Simulation summary

DFT-r2SCAN gives layered hexagonal (held flat) GaN with In on 8.33% of the cation sites (clamped to the wurtzite phase's (0001) plane at +2% biaxial strain, one quasi-random Ga44In4N48 cell) (remark: the same calculation in HSE06 missed its lab check) a computed Eg (counting any defect levels) of 1.85 eV.

HSE06 on r²SCAN+rVV10 geometries gives antipolar orthorhombic (Pbca) Hf0.5Zr0.5O2 with Ba on 3.12% of the cation sites and compensating vacancies on 1.56% of the O sites (clamped to the polar phase's (001) plane at -3% biaxial strain, in its own lowest orientation, one quasi-random Zr16Hf15BaO63 cell) (remark: not checked against measurements) a computed Eg (counting any defect levels) of 5.54 eV.

HSE06 on r²SCAN+rVV10 geometries predicts that polar orthorhombic (Pca21) ZrO2 with La on 6.25% of the cation sites and compensating vacancies on 1.56% of the O sites ((001) film at +1% biaxial strain, one quasi-random Zr30La2O63 cell, uniform polarization reversal through the tetragonal structure) (remark: the tetragonal structure is distorted) has a computed Eg (at the transition state) of 4.96 eV.

DD-PBE0 on r²SCAN+rVV10 geometries gives the perovskite phase of KNbO3 (pseudomorphic (110) layer, biaxial strain ε∥ = +2%, sp. gr. Cm) (remark: not checked against measurements; functionals give different space groups; one mode may be slightly unstable) a computed Eg of 3.86 eV.